DFT results

compound	system	method	remark	stable charge state throughout the Si band gap [e]
near-interface In–H complex (In on the Si site) in HfO2/Si(001)	3.0 Å into the Si from interface 1, the upper (001) face of Si against HfO2	HISS	one site in one model; shallow levels aren't counted; its depth differs with its charge	1
O vacancy near the interface of HfO2/SiO2 on Si(001) (model 2)	0.8 Å into the amorphous SiO2 from interface 1, the upper (001) face of Si against SiO2	TASK	one site in one model; shallow levels aren't counted	0.00
O-vacancy defect near the interface between SiO2 and Si(110)	5.1 Å into the amorphous SiO2 from interface 1, at a site bonded to 2 Si	DFT-r2SCAN	one site in one model; shallow levels aren't counted	0.00
a Si dangling bond (backed by three Si) with added O near the interface of Al2O3 on Si(001)	0.9 Å into the Si from interface 1, the upper (001) face of Si against Al2O3	DFT-HSE06	one site in one model; shallow levels aren't counted; a lower structure may be missing; the passivant also bonds to other atoms	-1
an O vacancy near the interface of Hf0.5Zr0.5O2/SiO2 on Si(001)	1.3 Å into the amorphous SiO2 from interface 4, the lower (001) face of Si against SiO2, at a site bonded to 2 Si	TASK	one site in one model; shallow levels aren't counted	0.00
near-interface P–H complex (P on the Si site) in Si4O5N2/Si(001)	1.0 Å into the Si from interface 1	TASK	one site in one model; shallow levels aren't counted	0.00